Computed values

| compound | space group | case | method | remark | result |
|---|---|---|---|---|---|
| Cr7(PO4)6 | P-1 | - | r²SCAN+U | - | formation enthalpy -2.41 eV per atom |
| Zr2Ni3Al5 | R3m | - | r2SCAN | the magnetic order is undecided | net magnetization 0.01 μB/atom |
| Zr3Al3C5 | P6_3/mmc | Cl(i) defect | r2SCAN | for that concentration alone, with the framework broken | binding energy of an extra chlorine atom to the host lattice -4.69 eV |
| Rh3Zn2Ga | Cmmm | - | r2SCAN | - | mass per unit volume 10.57 g/cm^3; decomposition energy ΔE_d (compound minus competing phases) 1 meV per atom; cohesion energy 4.29 eV per atom; density of states at the Fermi level 0.32 per eV per atom |
| MgNi2O4 | I4_1/amd | - | r²SCAN+U | - | largest site-resolved magnetic moment 0.98 μB; saturation magnetisation μ_0M_s 0.33 T; energy of the lowest non-ferromagnetic order relative to the ferromagnetic state 4 meV per magnetic atom |
| padmaite (BiPdSe) | - | (100) surface plane | RPBE | - | surface energy per unit area 0.29 J/m^2 |
| ZrGa | Pnma | - | r2SCAN | - | net magnetization 0.00 μB/atom |
| Mg8Cd16Zn7CoSe32 | I-4 | - | r²SCAN+rVV10 | the magnetic order is undecided | net magnetization 0.05 μB/atom |
| AgAs2 | C2/c | - | r2SCAN | - | formation enthalpy 0.04 eV per atom |
| Na2TiO3 | C2/c | - | HSE06 | - | computed minimum vertical gap between the valence and conduction bands 5.07 eV |
| CaFe2O4 | Pnma | (201) surface plane, slab: large | r2SCAN | - | H adsorption energy (r2SCAN) -1.259 eV |
| LaIr5 | P6/mmm | - | PBEsol | - | net magnetization 0.00 μB/atom |